Computed values

compound; space group; system; expt.; functional; remark; result
pentaniobium trisilicide; I4/mcm, No. 140; evaluated at temperature T = 300 K; -; DFT-r2SCAN; "metallic, and in good metals electrons carry most of the heat; the lattice part leaves out scattering by electrons, so may be too high"; "κel at room temperature from the Wiedemann–Franz relation 29 W/(m·K); lattice heat conductivity 29 W/(m·K); lattice thermal conductivity κl in the absence of isotopic disorder 29 W/(m·K); lattice thermal conductivity at a grain size of 100 nm 11 W/(m·K); lattice thermal diffusivity αL 13 mm²/s; isochoric heat capacity per unit volume 2.25 MJ/(m³ K); heat-capacity-weighted phonon–phonon linewidth in per cent of frequency 0.38"
Ru2Si; Pnma, No. 62; evaluated at temperature T = 300 K; -; DFT-r2SCAN; "metallic, and in good metals electrons carry most of the heat; the lattice part leaves out scattering by electrons, so may be too high"; "κel at room temperature from the Wiedemann–Franz relation 19 W/(m·K); a-axis phonon thermal conductivity κph 6.6 W/(m·K); κL along b 8.3 W/(m·K); lattice thermal conductivity κl in the c direction 9.0 W/(m·K)"
Ti2GeSi3; C2221; at 300 K; -; DFT-r2SCAN; "metallic, and in good metals electrons carry most of the heat; the lattice part leaves out scattering by electrons, so may be too high"; "κel at room temperature from the Wiedemann–Franz relation 58 W/(m·K); a-axis phonon thermal conductivity κph 9.8 W/(m·K); κL along b 11 W/(m·K); lattice thermal conductivity κl in the c direction 13 W/(m·K)"
MnCoGe; P3m1; at 300 K; -; DFT-r2SCAN; "metallic, and in good metals electrons carry most of the heat; the lattice part leaves out scattering by electrons, so may be too high"; "electronic thermal conductivity at room temperature from the Wiedemann–Franz law (PBEsol) 15 W/(m·K); a-axis phonon thermal conductivity κph 4.3 W/(m·K); κL along b 4.3 W/(m·K); lattice thermal conductivity κl in the c direction 2.3 W/(m·K)"
NaCl-type scandium monoselenide; -; evaluated at temperature T = 300 K; -; DFT-r2SCAN; "metallic, and in good metals electrons carry most of the heat; the lattice part leaves out scattering by electrons, so may be too high"; "κel at room temperature from the Wiedemann–Franz relation 11 W/(m·K); lattice heat conductivity 11 W/(m·K); lattice thermal conductivity κl in the absence of isotopic disorder 11 W/(m·K); lattice thermal conductivity at a grain size of 100 nm 8.4 W/(m·K); lattice thermal diffusivity αL 5.8 mm²/s; isochoric heat capacity per unit volume 1.93 MJ/(m³ K); heat-capacity-weighted phonon–phonon linewidth in per cent of frequency 2.7"
Ni3CoSi8; Pm-3m, No. 221; evaluated at temperature T = 300 K; -; DFT-r2SCAN; "metallic, and in good metals electrons carry most of the heat; the lattice part leaves out scattering by electrons, so may be too high"; "κel at room temperature from the Wiedemann–Franz relation 93 W/(m·K); lattice heat conductivity 36 W/(m·K); lattice thermal conductivity κl in the absence of isotopic disorder 38 W/(m·K); lattice thermal conductivity at a grain size of 100 nm 23 W/(m·K); lattice thermal diffusivity αL 13 mm²/s; isochoric heat capacity per unit volume 2.72 MJ/(m³ K); heat-capacity-weighted phonon–phonon linewidth in per cent of frequency 0.42"
monoclinic Nb6C5; -; evaluated at temperature T = 300 K; -; DFT-r2SCAN; "metallic, and in good metals electrons carry most of the heat; the lattice part leaves out scattering by electrons, so may be too high"; "κel at room temperature from the Wiedemann–Franz relation 21 W/(m·K); lattice heat conductivity 56 W/(m·K); lattice thermal conductivity κl in the absence of isotopic disorder 57 W/(m·K); lattice thermal conductivity at a grain size of 100 nm 25 W/(m·K); lattice thermal diffusivity αL 22 mm²/s; isochoric heat capacity per unit volume 2.51 MJ/(m³ K); heat-capacity-weighted phonon–phonon linewidth in per cent of frequency 0.13"
Ta3B2; P4/mbm, No. 127; evaluated at temperature T = 300 K; -; DFT-r2SCAN; "metallic, and in good metals electrons carry most of the heat; the lattice part leaves out scattering by electrons, so may be too high"; "κel at room temperature from the Wiedemann–Franz relation 79 W/(m·K); lattice heat conductivity 170 W/(m·K); lattice thermal conductivity κl in the absence of isotopic disorder 170 W/(m·K); lattice thermal conductivity at a grain size of 100 nm 41 W/(m·K); lattice thermal diffusivity αL 65 mm²/s; isochoric heat capacity per unit volume 2.65 MJ/(m³ K); heat-capacity-weighted phonon–phonon linewidth in per cent of frequency 0.095"
MnP-type palladium monosilicide; Pnma, No. 62; evaluated at temperature T = 300 K; -; DFT-r2SCAN; "metallic, and in good metals electrons carry most of the heat; the lattice part leaves out scattering by electrons, so may be too high"; "κel at room temperature from the Wiedemann–Franz relation 49 W/(m·K); a-axis phonon thermal conductivity κph 7.0 W/(m·K); κL along b 6.1 W/(m·K); lattice thermal conductivity κl in the c direction 6.8 W/(m·K)"
AlB2-type magnesium diboride; P6/mmm, No. 191; evaluated at temperature T = 300 K; -; DFT-r2SCAN; "metallic, and in good metals electrons carry most of the heat; the lattice part leaves out scattering by electrons, so may be too high"; "κel at room temperature from the Wiedemann–Franz relation 110 W/(m·K); lattice heat conductivity 50 W/(m·K); lattice thermal conductivity κl in the absence of isotopic disorder 61 W/(m·K); lattice thermal conductivity at a grain size of 100 nm 31 W/(m·K); lattice thermal diffusivity αL 18 mm²/s; isochoric heat capacity per unit volume 2.80 MJ/(m³ K); heat-capacity-weighted phonon–phonon linewidth in per cent of frequency 0.55"
Pd2Ca3; R-3, No. 148; evaluated at temperature T = 300 K; -; DFT-r2SCAN; "metallic, and in good metals electrons carry most of the heat; the lattice part leaves out scattering by electrons, so may be too high"; "κel at room temperature from the Wiedemann–Franz relation 36 W/(m·K); lattice heat conductivity 1.2 W/(m·K); lattice thermal conductivity κl in the absence of isotopic disorder 1.2 W/(m·K); lattice thermal conductivity at a grain size of 100 nm 0.93 W/(m·K); lattice thermal diffusivity αL 0.80 mm²/s; isochoric heat capacity per unit volume 1.55 MJ/(m³ K); heat-capacity-weighted phonon–phonon linewidth in per cent of frequency 2.6"
fcc silver; -; evaluated at temperature T = 300 K; thermal conductivity 415 W/(m K) (298 K); DFT-r2SCAN; "metallic, and in good metals electrons carry most of the heat; the lattice part leaves out scattering by electrons, so may be too high"; "κel at room temperature from the Wiedemann–Franz relation 410 W/(m·K); lattice heat conductivity 4.3 W/(m·K); lattice thermal conductivity κl in the absence of isotopic disorder 4.3 W/(m·K); lattice thermal conductivity at a grain size of 100 nm 3.7 W/(m·K); lattice thermal diffusivity αL 1.8 mm²/s; isochoric heat capacity per unit volume 2.34 MJ/(m³ K); heat-capacity-weighted phonon–phonon linewidth in per cent of frequency 3.4"
AlTi2N; P63/mmc, No. 194; evaluated at temperature T = 300 K; thermal conductivity 60 W/(m K) (211 MAX phase, 298 K); DFT-r2SCAN; "metallic, and in good metals electrons carry most of the heat; the lattice part leaves out scattering by electrons, so may be too high"; "κel at room temperature from the Wiedemann–Franz relation 41 W/(m·K); a-axis phonon thermal conductivity κph 46 W/(m·K); κL along b 46 W/(m·K); lattice thermal conductivity κl in the c direction 24 W/(m·K)"
alpha-pentatantalum trisilicide; I4/mcm, No. 140; evaluated at temperature T = 300 K; thermal conductivity 9.96 W/(m K) (293 K); DFT-r2SCAN; "metallic, and in good metals electrons carry most of the heat; the lattice part leaves out scattering by electrons, so may be too high"; "κel at room temperature from the Wiedemann–Franz relation 9.9 W/(m·K); a-axis phonon thermal conductivity κph 12 W/(m·K); κL along b 12 W/(m·K); lattice thermal conductivity κl in the c direction 11 W/(m·K)"
hexagonal close-packed rhenium; -; evaluated at temperature T = 300 K; thermal conductivity 0.48 W/(cm K) (hcp, 298 K); DFT-r2SCAN; "metallic, and in good metals electrons carry most of the heat; the lattice part leaves out scattering by electrons, so may be too high"; "κel at room temperature from the Wiedemann–Franz relation 49 W/(m·K); a-axis phonon thermal conductivity κph 48 W/(m·K); κL along b 48 W/(m·K); lattice thermal conductivity κl in the c direction 69 W/(m·K)"
Pd4Se; P-421c; at 300 K; -; DFT-r2SCAN; "metallic, and in good metals electrons carry most of the heat; the lattice part leaves out scattering by electrons, so may be too high"; "κel at room temperature from the Wiedemann–Franz relation 14 W/(m·K); lattice heat conductivity 1.5 W/(m·K); lattice thermal conductivity κl in the absence of isotopic disorder 1.5 W/(m·K); lattice thermal conductivity at a grain size of 100 nm 1.3 W/(m·K); lattice thermal diffusivity αL 0.60 mm²/s; isochoric heat capacity per unit volume 2.52 MJ/(m³ K); heat-capacity-weighted phonon–phonon linewidth in per cent of frequency 4.4"
Ti5Ge4; Pnma; at 300 K; -; DFT-r2SCAN; "metallic, and in good metals electrons carry most of the heat; the lattice part leaves out scattering by electrons, so may be too high"; "electronic thermal conductivity at room temperature from the Wiedemann–Franz law (PBEsol) 6.9 W/(m·K); a-axis lattice thermal conductivity of a single 100 nm grain 4.0 W/(m·K); lattice thermal conductivity along the b axis within a single 100 nm grain 3.1 W/(m·K); c-axis lattice thermal conductivity of a single 100 nm grain 3.7 W/(m·K)"
L10 iron platinum; P4/mmm, No. 123; evaluated at temperature T = 300 K; -; DFT-r2SCAN; "metallic, and in good metals electrons carry most of the heat; the lattice part leaves out scattering by electrons, so may be too high"; "electronic thermal conductivity at room temperature from the Wiedemann–Franz law (PBEsol) 190 W/(m·K); a-axis phonon thermal conductivity κph 9.8 W/(m·K); κL along b 9.8 W/(m·K); lattice thermal conductivity κl in the c direction 6.2 W/(m·K)"
L12 CuNi3; -; evaluated at temperature T = 300 K; -; DFT-r2SCAN; "metallic, and in good metals electrons carry most of the heat; the lattice part leaves out scattering by electrons, so may be too high"; "electronic thermal conductivity at room temperature from the Wiedemann–Franz law (PBEsol) 320 W/(m·K); lattice heat conductivity 24 W/(m·K); lattice thermal conductivity κl in the absence of isotopic disorder 27 W/(m·K); lattice thermal conductivity at a grain size of 100 nm 19 W/(m·K); lattice thermal diffusivity αL 6.8 mm²/s; isochoric heat capacity per unit volume 3.56 MJ/(m³ K); heat-capacity-weighted phonon–phonon linewidth in per cent of frequency 0.82"
monoclinic NbTe2; C2/m; at 300 K; thermal conductivity 0.019 W/(cm K), or 1.9 W/(m K) (ceramic, 300 K, sintered bar); r²SCAN+rVV10; "metallic, and in good metals electrons carry most of the heat; the lattice part leaves out scattering by electrons, so may be too high"; "electronic thermal conductivity at room temperature from the Wiedemann–Franz law (PBEsol+SOC) 7.5 W/(m·K); a-axis phonon thermal conductivity κph 2.7 W/(m·K); κL along b 6.8 W/(m·K); lattice thermal conductivity κl in the c direction 3.9 W/(m·K)"
NiPd3Si4; P21/m; at 300 K; -; DFT-r2SCAN; "metallic, and in good metals electrons carry most of the heat; the lattice part leaves out scattering by electrons, so may be too high"; "κel at room temperature from the Wiedemann–Franz relation 44 W/(m·K); a-axis phonon thermal conductivity κph 5.5 W/(m·K); κL along b 4.5 W/(m·K); lattice thermal conductivity κl in the c direction 4.5 W/(m·K)"
rhombohedral B13C2; -; evaluated at temperature T = 300 K; -; DFT-r2SCAN; "metallic, and in good metals electrons carry most of the heat; the lattice part leaves out scattering by electrons, so may be too high"; "κel at room temperature from the Wiedemann–Franz relation 16 W/(m·K); lattice heat conductivity 100 W/(m·K); lattice thermal conductivity κl in the absence of isotopic disorder 120 W/(m·K); lattice thermal conductivity at a grain size of 100 nm 35 W/(m·K); lattice thermal diffusivity αL 40 mm²/s; isochoric heat capacity per unit volume 2.53 MJ/(m³ K); heat-capacity-weighted phonon–phonon linewidth in per cent of frequency 0.20"
bcc iron; Im-3m, No. 229; evaluated at temperature T = 300 K; thermal conductivity 78 W/(m K) (α); DFT-r2SCAN; "metallic, and in good metals electrons carry most of the heat; the lattice part leaves out scattering by electrons, so may be too high"; "electronic thermal conductivity at room temperature from the Wiedemann–Franz law (PBEsol) 120 W/(m·K); lattice heat conductivity 120 W/(m·K); lattice thermal conductivity κl in the absence of isotopic disorder 130 W/(m·K); lattice thermal conductivity at a grain size of 100 nm 70 W/(m·K); lattice thermal diffusivity αL 36 mm²/s; isochoric heat capacity per unit volume 3.21 MJ/(m³ K); heat-capacity-weighted phonon–phonon linewidth in per cent of frequency 0.27"
delta′-NbN; P63/mmc; at 300 K; -; DFT-r2SCAN; "metallic, and in good metals electrons carry most of the heat; the lattice part leaves out scattering by electrons, so may be too high"; "κel at room temperature from the Wiedemann–Franz relation 41 W/(m·K); a-axis lattice thermal conductivity of a single 100 nm grain 56 W/(m·K); lattice thermal conductivity along the b axis within a single 100 nm grain 56 W/(m·K); c-axis lattice thermal conductivity of a single 100 nm grain 37 W/(m·K)"